Q: What does rev-vdW-DF2 on r²SCAN+rVV10 geometries give for the reaction Si-O + H2 → Si-H + H-O of one molecule with one Si-O bond in amorphous Si$_{36}$O$_{75}$H$_{6}$ cell representing SiO$_{2}$ with one OH per six silicon atoms (at one 1.61 Å bond picked as typical, with the attacked Si bonded to 4 O, and the leaving O to 2 Si at an angle of 134° to the bond) (remark: not checked against measurements; the glass is a bond-switching model)?
A: The energy of the molecule beside the bond before it reacts (relative to the free gas and the empty glass) is -0.15 eV.

Q: What does transition-state theory on HSE06-D3(BJ)//r²SCAN+rVV10 give for Mo(CO)6 adsorbed on a full inhibitor layer of 1-octanethiol (bound by OctSH + OH* → C8H17S* + H2O; 4.5 per nm²), less one molecule per cell, on amorphous Al2O3 with 7.2 OH per nm² (1.11 nm² cell, gas at 10 Pa) (remark: not checked against measurements; one patch of a glass that a learned potential made; the slab has a lower form; with estimated vibrations)?
A: The log10 of the equilibrium fractional coverage by the intact molecule, ignoring reactions (250 °C) is -8.5.

Q: What does rev-vdW-DF2 give for the reaction CH2CC* → CHCC* + H* on Ni/Si-terminated NiSi(111) (remark: not checked against measurements)?
A: The reaction energy (each species adsorbed separately) is -0.31 eV.

Q: What does r²SCAN-D4/SMD//B3LYP-D4 with 12 explicit outer waters give for the dissociation of protonated C$_{2}$H$_{5}$NO$_{2}$ in water (C$_{2}$H$_{6}$NO$_{2}$⁺ ⇌ C$_{2}$H$_{5}$NO$_{2}$ + H⁺) (ligand, in any protonation state: glycinate) (remark: the method's mean absolute error on like measurements is 2.0 log units; a structure keeps a stray imaginary mode)?
A: The pKa at 25 °C is 0.1.

Task: estimate the r²SCAN+rVV10 result for a C atom (in CH3Ga; bonded to 3 H and Ga) of reacted GaMe3 (split into CH3Ga (on Ir) and 2 × CH3 (on Ir)) on clean (111) surface of iridium (coverage 0.98 per nm²) (remark: other products may be lower).
Answer: bond length C-H 1.09 Å, bond length C-Ga 1.94 Å and height above the adsorbate-free surface's top heavy atom 3.9 Å

Q: What does r²SCAN+rVV10 give for a Ge3≡Ge• dangling bond near the GeO$_{2}$/Ge(001) interface (0.9 Å into the Ge from interface 1, total charge 0, reaction: Ge• + HF → Ge-F + H) (remark: one path at one site in one model; a route with other bond changes is lower; may include a change elsewhere in the stack; not checked against measurements)?
A: The energy of the transition state relative to the neutral dangling bond alone and HF in the gas is 1.36 eV.

Q: What does r2SCAN meta-GGA give for a H dopant on a N site in cubic boron nitride [F$\bar{4}$3m]?
A: The Bader charge of the H atom (defect charge +2) is -0.45 e, the Bader charge of the H atom (defect charge +1) is -0.62 e, the Bader charge of the H atom (defect charge 0) is -0.71 e and the Bader charge of the H atom (defect charge -2) is 0.46 e.

Q: What does r2SCAN meta-GGA give for an O atom (bonded to 1 In, 2 Ga and 1 Zn; 2.65 Å from the defect) at an O vacancy holding two H (charge +2; as one H on metal and a hydroxyl; the missing O was bonded to 3 In and 1 Zn; nearest metals Zn at 1.7 Å, In at 2.2 Å, In at 2.3 Å, In at 2.5 Å and Zn at 3.0 Å) in non-crystalline InGaZnO$_{4}$ (remark: not checked against measurements; a learned potential made the glass; without the cell's charged background, about 0.2 eV higher per unit of positive charge; with the core hole its sign may differ)?
A: The initial-state O 1s binding-energy shift (relative to its element's mean in the defect-free film) is 0.62 eV and the initial-state O 1s binding-energy shift (relative to the same atom without the defect) is 0.17 eV.

Q: What does transition-state theory on r²SCAN+rVV10 give for the reaction SiMe3(OMe) → SiMe3* + OMe* (SiMe3(OMe) = methoxytrimethylsilane) on bare molybdenum(110) (1.12 nm² cell, gas at 10 Pa) (remark: this method missed its lab check on sticking probabilities; the product can fall back, so it assumes a further step that takes 1 s)?
A: The log10 of the net rate per site in s⁻¹, ignoring competing reactions (150 °C) is 4.3, the log10 of the net rate per site in s⁻¹, ignoring competing reactions (250 °C) is 3.3, the log10 of the net rate per site in s⁻¹, ignoring competing reactions (350 °C) is 2.2 and the log10 of the net rate per site in s⁻¹, ignoring competing reactions (450 °C) is 0.3.

Q: What does scalar-relativistic ωB97M-V give for the isolated neutral W–Os diatomic system (lowest electronic state found, head-on collision, by centre-of-mass energy) (remark: not checked against measurements; lacks spin-orbit coupling, which matters here)?
A: The distance of closest approach (at 1 eV) is 1.726 Å, the distance of closest approach (at 3 eV) is 1.676 Å, the distance of closest approach (at 10 eV) is 1.565 Å, the distance of closest approach (at 30 eV) is 1.410 Å and the distance of closest approach (at 100 eV) is 1.195 Å.

Q: What does HISS give for a vacancy–Hf defect pair (V$_\text{O}$–Hf$_\text{Si}$) in quartz (silicon dioxide) [P3$_{2}$21] (net spin 0 μB at charge 0 and 1 μB at charge -1) (remark: the same atoms are lower as another defect; such barriers missed their lab check, and real ones can be far lower)?
A: The Marcus capture barrier (electron capture at charge 0) is 0.00 eV.

Task: estimate the HISS + transition-state theory with r²SCAN prefactors result for V_O defect in amorphous In-Zn oxide, In/Zn = 1/3 (153-atom sample no. 2) (remark: a learned potential made the glass; not checked against measurements; the highest saddle's energy is only estimated).
Answer: activation energy of the defect's diffusivity (charge +2, 100 to 400 °C) 1.81 eV and log10 of the diffusivity's Arrhenius prefactor in cm²/s (charge +2, 100 to 400 °C) -1.2

Task: estimate the HSE06 hybrid DFT result for a W dopant on a Ta site in anosovite-type tantalum(V) nitride (on the 8f site with 6 N neighbours at a mean 2.09 Å).
Answer: distance from the W atom to its nearest neighbour, N (charge +1) 1.82 Å, displacement of the W atom from the lattice site (charge +1) 0.08 Å, distance from the W atom to its nearest neighbour, N (charge 0) 1.84 Å and displacement of the W atom from the lattice site (charge 0) 0.06 Å

Q: What does r²SCAN ΔSCF on r²SCAN+rVV10 geometries give for an O atom (in Cl2OP; bonded to P, and to Cu of the surface) of reacted POCl3 (split into Cl2OP (on Cu) and Cl (on Cu)) on clean (111) surface of copper (coverage 1.14 per nm²) (remark: its lab check passed, but had no case like this; other products may be lower)?
A: The core-level O 1s binding energy (from the Fermi level, calibrated to one measured line) is 530.40 eV.

Task: estimate the ωB97X-D3(BJ) result for gaseous TaI4⁺ (singlet, cation of: tantalum tetraiodide).
Answer: zero-point energy 0.083 eV, lowest harmonic wavenumber 57 cm-1 and highest harmonic wavenumber 276 cm-1

Task: estimate the HSE06 ΔSCF result for the mean line of the regular Si atoms inside the Si in a stack of Si2N2O on Si(001) (remark: one small model of the interface).
Answer: core-level Si 2p binding energy (from the valence band maximum of Si, calibrated to one measured line) 99.16 eV

Task: estimate the ωB97X-D3(BJ) result for gaseous HfCpMe3⁻ (doublet, anion of: (cyclopentadienyl)trimethylhafnium) (remark: the ion is at best metastable).
Answer: shortest Hf-C distance (center to ligand) 2.307 Å, longest Hf-C distance (center to ligand) 2.612 Å, smallest C-Hf-C angle 89 degrees, largest C-Hf-C angle 117 degrees, smallest C-Hf-Cp angle 108 degrees and largest C-Hf-Cp angle 144 degrees

Task: estimate the PBEsol (partly with r²SCAN force constants) + T-matrix and Boltzmann transport result for a substitutional Cr impurity in cubic diamond (carbon) (neutral, 2 unpaired electrons, 1e20 defects/cm³) (remark: the same calculation in r2SCAN missed its lab check; leaves out scattering by the defect's spin or reorientation; from a small supercell, whose images affect the defect strongly).
Answer: mean phonon-defect scattering rate (4 THz) 2.0 ns⁻¹, mean phonon-defect scattering rate (6 THz) 120 ns⁻¹, mean phonon-defect scattering rate (8 THz) 160 ns⁻¹, mean phonon-defect scattering rate (12 THz) 68 ns⁻¹, mean phonon-defect scattering rate (16 THz) 160 ns⁻¹ and mean phonon-defect scattering rate (24 THz) 110 ns⁻¹

Task: estimate the r²SCAN-D4//ωB97X-D3(BJ) result for the gas-phase dissociative ionization e⁻ + AlCl2(OEt) → AlCl(OEt)⁺ + Cl + 2 e⁻ (remark: not checked against measurements).
Answer: thermochemical threshold energy at 0 K 12.19 eV

Q: What does r²SCAN+rVV10 give for the band of the skeletal bend at Hf bonded to seven O (mixed with the Hf-O stretch of O bonded to C and Hf; antisymmetric Hf-O stretch of O bonded to C and two Hf; one mode per cell) at the reacting site after the step O-H* + Hf(OMe)4 → O-Hf(OMe)3* + MeOH on hydroxylated m-HfO$_{2}$($\bar{1}$11) with 2.3 terminal and 2.3 bridging OH groups per nm² (1.3 nm² cell) (remark: not checked against measurements; the product may have lower forms; less sure, as it couples to atoms that were held)?
A: The infrared intensity (per cell, field normal to the surface) is 18 km/mol.

Q: What does ωB97X-D3(BJ) give for the gas-phase ligand exchange RhCp(CO)2 + AlCl3 → RhCl(CO)2 + AlCpCl2?
A: The Rh-C distance (reacting bond in the first reactant) is 2.23 Å, the Rh-C Mayer bond order (reacting bond in the first reactant) is 1.68, the Hirshfeld charge on the Rh in the first reactant is 0.21 e, the Al-Cl distance (reacting bond in the second reactant) is 2.07 Å, the Al-Cl Mayer bond order (reacting bond in the second reactant) is 1.27 and the Hirshfeld charge on the Al in the second reactant is 0.54 e.

Q: What does rev-vdW-DF2 give for decomposition of surface-bound cyclo[CH(SiH$_{2}$)CHCHCHCH] to surface cyclopentadienyl and surface SiH$_{2}$ on Mo$_{3}$Si(110) terminated by Si?
A: The Si-C distance in the transition state (breaking bond) is 2.27 Å, the magnitude of the transition state's imaginary frequency (rigid slab) is 117 cm-1, the net Bader charge on the adsorbate in the transition state is -0.56 e and the zero-point correction to the forward barrier is -0.03 eV.

Task: estimate the HSE06 + transition-state theory with a kT/h prefactor result for oxygen vacancy near the a-Al$_{2}$O$_{3}$/a-InGaZnO$_{4}$ interface (2.0 Å into the amorphous Al2O3 from interface 1, total charge +1, reaction: H in the O vacancy → the vacancy + H on a nearby anion) (remark: one path at one site in one model; the products have a lower arrangement; not checked against measurements).
Answer: log10 of the zero-point-corrected reverse rate per second (at 125 °C) 2.8 and log10 of the zero-point-corrected reverse rate per second (at 400 °C) 7.1

Task: estimate the r²SCAN+rVV10 result for a surface Si atom (bonded to 2 Co and 2 Si, and to N of the adsorbate; level with the adsorbate-free surface's top heavy atom; one of 2 alike) beside intact adsorbed NH on uncovered (111) face of CoSi$_{2}$ with a terminal silicon–cobalt–silicon trilayer (coverage 0.91 per nm²) (remark: a bond of the surface opens).
Answer: bond length Si-Co 2.33 Å, shortest bond length Si-Si 2.49 Å, longest bond length Si-Si 2.50 Å and bond length Si-N (to the adsorbate) 1.96 Å